First-principles data

formula; symmetry; system; functional; remark; result
amorphous In-Ga-Zn-O (In:Ga:Zn = 1:2:1); -; "H atom (neighbours In at 1.76 Å (which has 5 O), Ga at 2.06 Å (4 O); nearest O at 2.41 and 2.58 Å) at an O vacancy holding two H (charge +2; as one H on metal and a hydroxyl; the missing O was bonded to 2 In, 1 Ga and 1 Zn; nearest metals Zn at 2.0 Å, Ga at 2.1 Å, In at 2.5 Å, In at 2.9 Å and Ga at 3.2 Å)"; HSE06 on r2SCAN geometries; "such values missed their lab check, which had only other elements; a learned potential made the glass"; "quadrupolar coupling C_Q(²H) 0.048 MHz; EFG tensor asymmetry 0.41"
non-crystalline In-Ga oxide of metal composition In:Ga = 1:5; -; "O atom (of a hydroxyl; neighbours Ga at 1.87 Å (which has 5 O), In at 2.19 Å (5 O); H at 0.978 Å; 0.98 Å from the defect) at interstitial H (charge +1; as a hydroxyl; nearest metals Ga at 2.4 Å, Ga at 2.5 Å, In at 2.7 Å, Ga at 2.8 Å and Ga at 3.0 Å)"; HSE06 ΔSCF on r2SCAN geometries; "a learned potential made the glass; without the cell's charged background, about 0.2 eV higher per unit of positive charge"; ΔE_B(O 1s) with respect to the pristine-film O average 1.35 eV
zirconium oxide (ZrO2); Pca21; W at the Zr position; DD-RSH-CAM; "spin-orbit coupling matters here, and is left out; less sure for a partly filled d or f shell"; "(-/3-) thermodynamic transition level above the valence band edge 5.73 eV; (-/3-) thermodynamic transition level below the conduction band edge 0.74 eV"
4H-SiC; P63mc; P on Si's site next to interstitial H, on the hexagonal site of Si, net spin 0 μB at charge +2 and 1 μB at charge +1, in a metastable form at charge +2; r2SCAN meta-GGA; "one charge is never the lowest (negative U); the pair isn't bound at some charges; from an extrapolated curve; such values missed their lab check"; reorganisation energy λ for q = +1, starting at the q = +2 equilibrium geometry 1.62 eV
La-doped polar orthorhombic ZrO2 (Pca2₁) with La on 6.25% of cation sites and charge-compensating vacancies on 1.56% of O sites; -; (111) thin film under 0% epitaxial strain, equal biaxial, one Zr30La2O63 SQS supercell, single-domain, Cartesian 1 along the longest lattice vector of the polar cell, 3 along +P with fluorite as the zero of polarization; DFT (PBEsol); not checked against measurements; "elastic constant C11 331 GPa; elastic constant C22 344 GPa; elastic constant C33 344 GPa; elastic constant C23 120 GPa; elastic constant C13 108 GPa; elastic constant C12 133 GPa"
cubic Laves phase ZrZn2; -; -; r2SCAN+rVV10//rev-vdW-DF2; only collinear orders in a small cell were searched; "total magnetic moment per formula unit 1.11 μB; largest atom-resolved magnetic moment 0.96 μB"
O3≡Si• dangling bond near the SiO2/Si0.75Ge0.25(001) interface, with the Si0.75Ge0.25 pseudomorphically strained to Si; -; 3.6 Å into the amorphous SiO2 from interface 2, total charge 0, reaction: Si-H + H2O → Si-OH + H2; r2SCAN+rVV10; "one path at one site in one model; not checked against measurements"; E_a,fwd 1.50 eV
bare TiN(100); -; "H2O adsorbed on a full inhibitor layer of 3-hexyne (bound by hexyne → C6H9* + ½ H2; 2.8 per nm²), 1.78 nm² cell, gas at 10 Pa"; transition-state theory on r2SCAN+rVV10; this method missed its lab check on layers' densities and losses; log10 of the fractional coverage of physisorbed or chemisorbed intact molecules in equilibrium with the gas at 250 °C, not counting reactions -1.5